Computed values

crystal; symmetry; functional; volume [Å³ per atom]
PbGeSi₄N₈; Pm; DFT-r2SCAN; 11.8
Zr₃CN₂; P3̄m1; PET-OMat-S (machine-learned potential); 12.5